First-principles data

binary-encounter-Bethe (BEB) theory on Hartree-Fock orbitals with an ωB97M-V threshold gives gaseous InBr3(NHMe2) (name: tribromo(dimethylamine)indium) (remark: not checked against measurements) a total electron-impact ionization cross section at 12 eV of 1.29 Å², a total electron-impact ionization cross section at 15 eV of 4.61 Å², a total electron-impact ionization cross section at 20 eV of 9.93 Å², a total electron-impact ionization cross section at 30 eV of 16.8 Å², a total electron-impact ionization cross section at 50 eV of 22.2 Å² and a total electron-impact ionization cross section at 70 eV of 23.0 Å².

binary-encounter-Bethe (BEB) theory on Hartree-Fock orbitals with an ωB97M-V threshold gives gaseous SbO2Br (name: bromodioxoantimony) (remark: not checked against measurements) a total electron-impact ionization cross section at 12 eV of 0.0976 Å², a total electron-impact ionization cross section at 15 eV of 0.933 Å², a total electron-impact ionization cross section at 20 eV of 3.14 Å², a total electron-impact ionization cross section at 30 eV of 6.22 Å², a total electron-impact ionization cross section at 50 eV of 8.85 Å² and a total electron-impact ionization cross section at 70 eV of 9.51 Å².